Simulation summary

Au4Ti (I4/m) by r2SCAN => lowest optical phonon at the zone centre (negative if imaginary) 65.54 cm⁻¹
SnV2 (I4/mmm), -2% biaxial strain in the (100) plane by PET-OMat-S (machine-learned potential) => lowest optical phonon at the zone centre (negative if imaginary) 183.9 cm⁻¹
ZnBe3S3Se (R3m) by PBEsol => lowest optical phonon at the zone centre (negative if imaginary) 67.11 cm⁻¹, mean electronic relative permittivity 5.842, lattice thermal conductivity across the c axis at 300 K 32.02 W/(m K), long-wavelength refractive index (mean over directions) 2.417, birefringence (extraordinary less ordinary index) 0.022
LuScZnIn (I4/mmm), +1.5% biaxial strain in the (110) plane by PET-MAD-S 1.6 (machine-learned potential) => lowest optical phonon at the zone centre (negative if imaginary) 66.87 cm⁻¹